DFT results

Au2Cu4Sn3Bi3 (space group P3m1), Pt substituting for Au (next to 6 Bi and 2 Cu), 1 in 6
functional: SOGGA
N(E) within ~0.4 eV of EF: 0.417 states/eV per atom

HfCuGaAl (space group Pmmm)
functional: HISS
N(E) within ~0.4 eV of EF: 0.245 states/eV per atom

rhombohedral LaCuO₃, La-site Mg (Mg_La), 12.5% Mg
functional: PBEsol
remark: doubtful
N(E) within ~0.4 eV of EF: 0.269 states/eV per atom

VCo3 (space group Pm-3m), Hf substituting for V, 1 in 8
functional: HSE06
N(E) within ~0.4 eV of EF: 0.311 states/eV per atom

CaMg₆Cu₆ (space group P6/mmm)
functional: BEEF-vdW
N(E) within ~0.4 eV of EF: 0.423 states/eV per atom

Nb3Rh (space group Pm-3n)
functional: HSE06
N(E) within ~0.4 eV of EF: 0.495 states/eV per atom

YRh₂Pt (space group C2/m), neutral Pt monovacancy (V_Pt) (site 2 of 2), 36-atom cell
functional: SG4
N(E) within ~0.4 eV of EF: 0.775 states/eV per atom

Cu3Au-type TaIr₃, Ir-site Ag (Ag_Ir), 1 in 24
functional: rev-vdW-DF2
N(E) within ~0.4 eV of EF: 0.410 states/eV per atom

La₂Ni₂GeSi (space group P6̄m2), Ni-site Pt (Pt_Ni) (next to 3 Ge), 1 in 8
functional: PBEsol
N(E) within ~0.4 eV of EF: 0.897 states/eV per atom

V₁₂NiSi₃ (space group Pmmm)
functional: LDA
N(E) within ~0.4 eV of EF: 1.196 states/eV per atom

NbPtSi (space group Pnma), Nb-site Hf (Hf_Nb), 1 in 8
functional: WC
N(E) within ~0.4 eV of EF: 0.553 states/eV per atom

MgGa5 (space group C2/m), neutral Mg vacancy, 36-atom cell
functional: r²SCAN
N(E) within ~0.4 eV of EF: 0.345 states/eV per atom

MnAl₂ (space group Fddd), neutral Al monovacancy (V_Al), 24-atom cell
functional: PBEsol
N(E) within ~0.4 eV of EF: 0.643 states/eV per atom
spin polarization near EF: -61.58 %
net spin magnetic moment per cell: 10.88 μB
highest spin magnetic moment among all atomic sites: 1.976 μB

Ca₃Al₂Si₂ (space group C2/m), Al-site In (In_Al), 1 in 10
functional: r2SCAN+D3(BJ)-ATM
N(E) within ~0.4 eV of EF: 0.278 states/eV per atom

Ca₃Mg₃In₂ (space group P6̄2m)
functional: r2SCAN+rVV10
N(E) within ~0.4 eV of EF: 0.581 states/eV per atom

cubic Laves phase ScIr₂, Sc-site Nb (Nb_Sc), 1 in 8
functional: MS2
remark: doubtful: the average over energy may be far from the value at the Fermi level itself, and can even change the other way
N(E) within ~0.4 eV of EF: 0.834 states/eV per atom

La2Ni2SbP (space group P-6m2), Pt substituting for Ni (next to 3 Sb), 1 in 8
functional: HSE06
N(E) within ~0.4 eV of EF: 0.341 states/eV per atom

TiNb₂WAl₁₂ (space group Cmm2), neutral antisite Ti on the Al sublattice (Ti_Al) (next to 8 Al, 2 Ti and 2 W), 48-atom cell
functional: r2SCAN-L
N(E) within ~0.4 eV of EF: 0.269 states/eV per atom

Ge4Si11C (space group Pm)
functional: HSE06
N(E) within ~0.4 eV of EF: 0.032 states/eV per atom

2H-tantalum disulphide (space group P6₃/mmc), Ta-site Hf (Hf_Ta), 7.14% Hf
functional: r2SCAN+D3(BJ)
remark: doubtful: the cells may differ in a second way, such as a distortion that only some of them made, so their differences needn't come from the stated change
N(E) within ~0.4 eV of EF: 0.556 states/eV per atom

PdCu₃ (space group P6₃/mmc), neutral Cu monovacancy (V_Cu), 24-atom cell
functional: HSE06
remark: doubtful
N(E) within ~0.4 eV of EF: 0.250 states/eV per atom

ordered Ba₀.₇₅Sr₀.₂₅ (space group Cmcm)
functional: r²SCAN
N(E) within ~0.4 eV of EF: 1.436 states/eV per atom

LaCo (space group P63/mmc), Au substituting for Co, 1 in 16
functional: HISS
N(E) within ~0.4 eV of EF: 0.494 states/eV per atom
spin polarization near EF: 15.56 %
highest spin magnetic moment among all atomic sites: 1.653 μB

RuNi₃InSi₇ (space group Cmc2₁), far pair
functional: HSE06
N(E) within ~0.4 eV of EF: 0.209 states/eV per atom

Ti₂Hf₂MoC₅ (space group R3̄m), Hf-site vanadium, 1 in 8
functional: r²SCAN
N(E) within ~0.4 eV of EF: 0.245 states/eV per atom

CaPdAlSi2 (space group I-4m2), Ga substituting for Si, 1 in 18
functional: TM
N(E) within ~0.4 eV of EF: 0.216 states/eV per atom

VNi₂Al (space group P4/mmm), neutral antisite vanadium on the Ni sublattice, 32-atom cell
functional: OFR2
N(E) within ~0.4 eV of EF: 0.873 states/eV per atom

W₃MoCrN₅ (space group P3m1)
functional: PBEsol
N(E) within ~0.4 eV of EF: 0.617 states/eV per atom

Ba₃Mg₂Zn (space group P4/mmm), neutral antisite Ba on the Mg sublattice (Ba_Mg), 24-atom cell
functional: HSE06
N(E) within ~0.4 eV of EF: 0.802 states/eV per atom

χ-WCo₃, Co-site Au (Au_Co), 1 in 18
functional: PBEsol
N(E) within ~0.4 eV of EF: 0.848 states/eV per atom
spin polarization near EF: -5.30 %
net spin magnetic moment per cell: 3.637 μB
highest spin magnetic moment among all atomic sites: 0.312 μB

HfTi4C2N3 (space group R3m), neutral C vacancy (next to 6 Ti), 40-atom cell
functional: HSE06
N(E) within ~0.4 eV of EF: 0.266 states/eV per atom

PdAu₁₂Ag₃ (space group P4/mmm), neutral Au monovacancy (V_Au) (site 5 of 5), 32-atom cell
functional: r2SCAN+SOC
N(E) within ~0.4 eV of EF: 0.302 states/eV per atom